[LDA] S3 Se1 Sn2, atomically thin sheet (remark: doubtful: the cell and its end members may not have kept one structure): energy of mixing from SnSe2 and SnS2 as such sheets = 4.690 meV/atom